Simulation summary

DFT-r2SCAN predicts that the (101) surface of Pd5Zn4Al [P4/mmm] (9.0 Å film) has a work function of 4.23 eV. DFT-r2SCAN predicts that the TaNbN2 (10-10) surface [P-62m] (10.3 Å film) has a work function of 4.37 eV. DFT-PBEsol predicts that the (11-20) surface of RuRh2Pd [R-3m] (6.7 Å film) has a work function of 4.61 eV. DFT-PBEsol predicts that the (001) surface of VW5Mo6 [Immm] (13.3 Å film) has a work function of 4.74 eV.